At the EAM (force field) level, TaAu4 [#139] (remark: doubtful: it relaxed to a cell whose proportions differ from the given one's by over 8%; without LO-TO splitting) shows a maximum zone-center phonon frequency (no LO-TO splitting) of 123 1/cm.

At the DFT-r2SCAN level, HfIrSn(110) surface [#216] (8.9 Å thin film) shows a density of states within about 0.2 eV of the Fermi energy of 0.878 states/eV per atom.

At the DFT-r2SCAN level, a neutral Cs vacancy (VCs) in Cs2SnHgBr6 [#148] (30-atom simulation cell, with respect to the elemental phases) (remark: doubtful: it includes the strain energy of another functional's geometry) shows a formation enthalpy of 4.03 eV.

According to DFT-PBEsol, Al3SbAs2 [#63] has a longitudinal sound velocity vl (polycrystalline) of 4.929 km s⁻¹, a transverse acoustic velocity vT in polycrystalline form of 2.491 km s⁻¹ and a ΘD (elastic) of 307.6 K.

According to DFT-r2SCAN, BaPt2Ga2 [P4/nmm] has a density of states within about 0.2 eV of the Fermi energy of 0.518 states/eV per atom.

According to HSE12s, RuRhAlSi(110) surface [#216] (6.2 Å thin film) has a theoretical energy gap of 0.00 eV.

At the DFT-r2SCAN level, a neutral C vacancy (next to 6 Ta) in HfTa3C2As2 [P3m1] (32-atom cell) shows an average outward movement of the atoms coordinating the defect site of -0.012 angstrom and a max. displacement of host atoms of 0.053 angstrom.

According to vdW-DF3-opt2, a sheet of HfZrNbS6 [P312] (2 layers) has a work function of 5.63 eV.

At the DFT-PBEsol level, Ga4BAs3Sb2 [#160] (remark: without LO-TO splitting) shows a maximum zone-center phonon frequency (no LO-TO splitting) of 538 1/cm.

At the DFT-r2SCAN level, a neutral K vacancy (VK) in double perovskite K2LiAlH6 (calculated in a cell of 40 atoms) shows an average outward movement of the atoms coordinating the defect site of 0.036 angstrom and a max. displacement of host atoms of 0.173 angstrom.

According to PBEsol+DMFT, Ti2MnTe6 [#164] has a largest paramagnetic-state d-shell local moment at long times of 3.105 μ_B and a maximum short-time (τ = 0) d-shell moment of 3.339 μ_B.

At the PET-OMAD-S (machine-learned potential) level, In2Al5GaP6Sb2 [Cm] shows a B0 of 68 GPa.

According to DFT-r2SCAN, MgPbSSe [P2/m] has a formation enthalpy of -1.05 eV atom⁻¹.

At the DFT-PBEsol level, ScTaCo2Bi2(010) surface [#31] (8.6 Å thin film) shows an ionization potential of 4.23 eV.

According to PBEsol+DMFT, Sc4FeZn3 [#123] has a largest paramagnetic-state d-shell local moment at long times of 0.179 μ_B, a maximum short-time (τ = 0) d-shell moment of 1.679 μ_B and a QP mass enhancement of 1.054.

According to LDA+U, MnZnF4(010) surface [#14] (7.2 Å thin film) (remark: not the ground state) has an E_vac − E_CBM of 4.88 eV.